DFT results

## NaHF$_{2}$ (01$\bar{1}$2) with a MoSi$_{2}$ (001) overlayer
r²SCAN+rVV10 results
minimum atom–atom distance between film and substrate: 1.77 Å
dipole-induced potential shift at the interface: 1.54 eV

## Bi$_{2}$TeO$_{6}$ (110) with a Cu$_{3}$Sn (001) overlayer
r²SCAN+rVV10 results
minimum atom–atom distance between film and substrate: 1.94 Å
dipole-induced potential shift at the interface: -0.0122 eV